First-principles data

monoclinic Ca5Ag (C2/m, #12), Va_Ag×, supercell of 36 atoms, under calcium-rich conditions / HSE (remark: doubtful: it includes the strain energy of another functional's geometry) / energy of formation: 0.42 eV
Li2TeCl6 (P-31m), neutral Cl vacancy, 27-atom cell, from the pure elements / TPSS (remark: doubtful: it includes the strain energy of another functional's geometry) / energy of formation: 1.67 eV
trigonal Hf3PdNiAuAl3 (P3, #143), H_i×, 27-atom host supercell, chemical potentials taken from the elemental phases / LDA (remark: doubtful: it includes the strain energy of another functional's geometry) / energy of formation: -0.46 eV
trigonal Sc3IrGa5 (P31m, #157), Va_Ga× (9-fold site), 27-atom host supercell, chemical potentials taken from the elemental phases / GGA-PBEsol / energy of formation: 2.06 eV
triclinic Sr3CuSn3 (P-1, #2), Va_Sn× (next to 3 Cu), 28-atom host supercell, chemical potentials taken from the elemental phases / PET-OMAD-S (machine-learned potential) / energy of formation: 1.76 eV
NaBaScSi2O7 (P21/m), neutral O vacancy (site 3 of 5), 24-atom cell, from the pure elements / HSE / energy of formation: 6.00 eV
monoclinic Pb7S5SeTe (Cm, #8), Se_S× (site 3 of 5), 42-atom host supercell, chemical potentials taken from the elemental phases / optB86b-vdW (remark: doubtful: it includes the strain energy of another functional's geometry) / energy of formation: 0.22 eV
monoclinic HfTi3Ni3Si5 (Pm, #6), Va_Ti× (next to 4 Ni, 6 Si and 2 Ti), 24-atom host supercell, chemical potentials taken from the elemental phases / r2SCAN+SOC (remark: doubtful: it includes the strain energy of another functional's geometry) / energy of formation: 2.22 eV
hexagonal Cr2RhN (P-6m2, #187), Va_Cr×, 36-atom host supercell, chemical potentials taken from the elemental phases / GGA-PBEsol / energy of formation: 2.59 eV
Mn4Co3Ni (P4/mmm), neutral Ni-on-Mn antisite (next to 4 Co and 4 Ni), 32-atom cell, from the pure elements / GGA-PBEsol / energy of formation: 0.21 eV
orthorhombic WMo3S2Te6 (Imm2, #44), Va_Te× (next to 3 Mo), 24-atom host supercell, chemical potentials taken from the elemental phases / HSE (remark: doubtful: it includes the strain energy of another functional's geometry) / energy of formation: 2.71 eV
tetragonal ScTi4Rh5 (P4/mmm, #123), Ti_Rh× (site 2 of 3), 40-atom host supercell, chemical potentials taken from the elemental phases / r²SCAN / energy of formation: 2.05 eV